Computed values

Ti2RuRh [Fm-3m], (110) surface plane | DFT-PBEsol | workfunction 4.50 eV
Sc3Sb2S [P-3m1], (10-13) surface plane | r2SCAN+rVV10 | workfunction 3.68 eV
Cs2HgSnTe4 [I-42m] | DD-r2SCANH with spin-orbit coupling | theoretical bandgap energy 1.35 eV
Ba3CaAlO4(AsO4) [Pc] | DFT (r2SCAN) | V/N 15.9 A^3/atom
Bi2Nb3Te5 [I-43m], temperature: 600, bands: hse06, carriers: holes, doping: 19 | r2SCAN's bands fitted to HSE06's (with spin-orbit coupling) | energy gap Eg of the band structure used, at the HSE06+SOC level 0.83 eV
TiSiO4 [Cmc21] | DFT (r2SCAN) | bulk modulus B 62 GPa
Li3TeF [Pm-3m] | hybrid DFT (HSE06) | theoretical bandgap energy 3.59 eV
Bi4Cr3RhO12 [R3] | r2SCAN+U | maximum local magnetic moment 2.41 Bohr magnetons | volume magnetization μ0M 0.14 T | FM stabilisation energy against the most favourable competing order -9 meV per magnetic atom